| formula | symmetry | case | lab value | functional | remark | result |
|---|---|---|---|---|---|---|
| TiCuZnCd | Pmmm | - | - | DFT (PBEsol) | - | density of states within about 0.2 eV of the Fermi level 0.782 states/eV per atom; shear modulus (Hill average) 40.15 GPa; Young's modulus (Hill average) 107.9 GPa; Poisson's ratio (Hill average) 0.344; longitudinal speed of sound in a polycrystal 4.639 km/s; transverse speed of sound in a polycrystal 2.265 km/s |
| Mg2In | I4/mmm | - | - | rSCAN | doubtful | density of states within about 0.2 eV of the Fermi level 0.353 states/eV per atom |
| LuTa2Ru3 | P4/mmm | - | - | PBEsol+SOC | - | density of states within about 0.2 eV of the Fermi level 0.795 states/eV per atom |
| Al5N4 | R-3m | - | - | optB88-vdW | - | density of states within about 0.2 eV of the Fermi level 0.041 states/eV per atom |
| Cu2GeS3 | Imm2 | uniaxially strained by -0.75% along [010] | - | r2SCAN meta-GGA | - | density of states within about 0.2 eV of the Fermi level 0.065 states/eV per atom; energy relative to the unstrained cell 0.370 meV/atom; uniaxial stress, positive in tension -0.852 GPa |
| HgScAu2Si2 | P-6m2 | +4.5% biaxial strain in the (0001) plane, other dimensions held | - | WC | - | density of states within about 0.2 eV of the Fermi level 0.310 states/eV per atom |
| MgPt2In | I4/mmm | - | - | HSE06 hybrid DFT | - | density of states within about 0.2 eV of the Fermi level 0.194 states/eV per atom; mean Fermi velocity 12.56 10⁵ m/s; shear modulus (Hill average) 64.65 GPa; Young's modulus (Hill average) 170.0 GPa; elastic constant C11 215.2 GPa; elastic constant C12 106.5 GPa |
| Cd3Pt4Cu | I4/mmm | - | - | DFT (PBEsol) | - | density of states within about 0.2 eV of the Fermi level 0.300 states/eV per atom; shear modulus (Hill average) 57.11 GPa; Young's modulus (Hill average) 155.0 GPa; elastic constant C11 231.9 GPa; elastic constant C12 149.9 GPa; elastic constant C13 160.8 GPa |
| CuSi2 | P4/mmm | - | - | SCAN | - | density of states within about 0.2 eV of the Fermi level 0.296 states/eV per atom; mean Fermi velocity 12.39 10⁵ m/s |
| LaEr2Al | P4/mmm | in the unit cell of LaEr2In | - | r2SCAN meta-GGA | doubtful | density of states within about 0.2 eV of the Fermi level 1.859 states/eV per atom |
| TiTaNi2Si2 | Amm2 | - | - | TM | - | density of states within about 0.2 eV of the Fermi level 0.610 states/eV per atom |
| CaNiC | P4_2/mmc | in the unit cell of CaNiN | - | HSE12s | - | density of states within about 0.2 eV of the Fermi level 0.283 states/eV per atom; spin polarisation near the Fermi level 1.87 %; largest spin moment on one atom 0.169 μB |
| B4N2PAs | P3m1 | at 3 GPa | - | TM | - | density of states within about 0.2 eV of the Fermi level 0.090 states/eV per atom |
| Y4PAsBiSb | P2/m | - | - | r2SCAN+SOC | - | density of states within about 0.2 eV of the Fermi level 0.140 states/eV per atom |
| Y2IrGa3 | Cm | - | - | r2SCAN meta-GGA | - | density of states within about 0.2 eV of the Fermi level 0.525 states/eV per atom |
| Rh2PtCuAl4 | C222 | - | - | vdW-DF3-opt1 | - | density of states within about 0.2 eV of the Fermi level 0.300 states/eV per atom |
| TiVC2 | R-3m | - | - | HSE06 hybrid DFT | - | density of states within about 0.2 eV of the Fermi level 0.318 states/eV per atom; mean Fermi velocity 5.425 10⁵ m/s |
| L21 MnPd2In | - | - | ordered moment 4.3 μB (cubic, for Mn, 4.2 K) | r2SCAN+SOC | - | density of states within about 0.2 eV of the Fermi level 0.415 states/eV per atom; largest spin moment on one atom 4.180 μB; largest orbital moment on one atom, in size 0.008 μB |
| NiGa | Cmcm | - | - | mBEEF | - | density of states within about 0.2 eV of the Fermi level 0.428 states/eV per atom; mean Fermi velocity 6.056 10⁵ m/s |
| WCo5 | P-62m | - | - | DFT (PBEsol) | - | density of states within about 0.2 eV of the Fermi level 1.019 states/eV per atom; spin polarisation near the Fermi level -20.01 %; largest spin moment on one atom 0.869 μB |
| Ca2RhCuGa | Imm2 | - | - | r2SCAN+SOC | - | density of states within about 0.2 eV of the Fermi level 0.469 states/eV per atom |
| Mn4BC | I422 | - | - | MS-B86bl | - | density of states within about 0.2 eV of the Fermi level 1.126 states/eV per atom |
| Ba2Zn2SiGe | P-6m2 | - | - | mBEEF | - | density of states within about 0.2 eV of the Fermi level 0.206 states/eV per atom |
| TiPt3 | I4/mmm | - | - | r2SCAN+D3(BJ) | - | density of states within about 0.2 eV of the Fermi level 0.532 states/eV per atom; mean Fermi velocity 3.680 10⁵ m/s |